When the reaction C(CH3)3* → H* + CH2C(CH3)2(g) (β-hydride elimination; the group's β H atom goes to a surface As atom that is two bonds from its site) at the two atoms of one dimer (As-C(CH3)3 and bare As) on otherwise clean GaAs(001)-c(4×4)β (for the centre dimer of a block in a cell of 1.28 nm²) is calculated with r2SCAN+rVV10 (remark: the saddle covers only part of the step), the R(H-As) in the transition-state geometry, new bond is 1.78 Å, the d(C–H) at the TS (bond cleaved) is 1.43 Å, the R(As-C) in the transition-state geometry, shorter of the two bonds broken is 4.06 Å, the TS bond length of the longer of the two As–C bonds that are cleaved is 4.64 Å and the lower bound on the imaginary vibrational wavenumber of the transition state is 1048 cm⁻¹.